DFT results

[RPBE//rev-vdW-DF2] PF3* → PF2* + F* on Ru(0001): reaction barrier measured from the adsorbed reactant = 1.07 eV, saddle-point energy with respect to the gaseous reactant = -0.14 eV
[RPBE//rev-vdW-DF2] ring ligand loss from adsorbed Mo(cyclo[CCHCHCHCHCH])(C6H6) to give Mo(C6H6)* and cyclo[CCHCHCHCHCH]* on the Si termination of Mo3Si(110): reaction barrier measured from the adsorbed reactant = 0.30 eV